First-principles data

We ran r2SCAN meta-GGA on Al2PtLi (#225) (remark: without LO-TO splitting) and found that its top optical phonon is 435 cm⁻¹.